Formula & Space group & Theory & Remark & Bulk modulus [GPa] \\
\hline
HfRh4Zn2Ga & No. 123 & PET-MAD-S 1.6 (machine-learned potential) & - & 179 \\
CaMgTe2 & No. 166 & GGA-PBEsol & - & 45 \\
Co4Al3Ge & No. 123 & PET-OMat-S (machine-learned potential) & - & 168 \\
CsRb3K2Tl2Te4 & No. 6 & GGA-PBEsol & - & 12 \\
Ni5Ge & Cmmm & GGA-PBEsol & - & 222 \\
Au3AgZn2 & No. 123 & GGA-PBEsol & - & 142 \\
PdNi2Sn & No. 123 & HSE06 hybrid DFT & - & 173 \\
Ga2AsBi & No. 122 & PET-MAD-S 1.6 (machine-learned potential) & - & 51 \\
HfZr5N6 & No. 123 & GGA-PBEsol & - & 272 \\
HfSn3Zr4O2 & Fmmm & GGA-PBEsol & - & 114 \\
gold(I) fluoride & No. 141 & GGA-PBEsol & - & 26 \\
Nb2Ni & No. 194 & HSE06 hybrid DFT & - & 195 \\
AuMgBi & No. 166 & PET-OMat-S (machine-learned potential) & - & 62 \\
HgAl2Se2 & No. 166 & GGA-PBEsol & doubtful: it relaxed to a cell whose proportions differ from the given one's by over 8% & 20 \\
GaAlNAs & No. 17 & GGA-PBEsol & - & 108 \\
ZnCdGa4O8 & No. 216 & GGA-PBEsol & - & 178 \\
Li2GaScO4 & No. 10 & GGA-PBEsol & - & 122 \\
CaFe2HfO6 & R3 & MACE-MPA-0 (machine-learned potential) & not the ground state & 138 \\
NbRu3Si4 & No. 146 & SevenNet-l3i5 (machine-learned potential) & - & 155 \\
Zr8Co2FeNi & No. 89 & EAM (force field) & doubtful: it relaxed to a cell whose proportions differ from the given one's by over 8% & 128 \\
RbAuF6 & No. 148 & BEEF-vdW & - & 18 \\
BeZn2SeTe2 & No. 186 & MACE-MPA-0 (machine-learned potential) & - & 54 \\
Ca4CoCuAg2N2 & No. 139 & GGA-PBEsol & - & 73 \\
GeSi4C5 & No. 82 & PET-OMAD-S+D3(BJ) (machine-learned potential) & - & 213 \\
ZrSn3SSe7 & No. 156 & optB88-vdW & - & 32 \\
WGeSi & No. 123 & GGA-PBEsol & - & 211 \\
BiSb3S4Se2 & No. 8 & PET-OMat-S+D3(BJ) (machine-learned potential) & - & 34 \\
WRu2Ir & No. 63 & MACE-MPA-0 (machine-learned potential) & - & 387 \\
Li3BaSr2P3 & No. 155 & PET-OMat-S+D3(BJ) (machine-learned potential) & - & 43 \\
HfTi2IrAu2Al3 & No. 38 & SevenNet-0 (machine-learned potential) & - & 129 \\
BaNiRhGe2 & No. 119 & GGA-PBEsol & - & 68 \\
SrTi2N3 & No. 71 & HSE06 hybrid DFT & - & 184 \\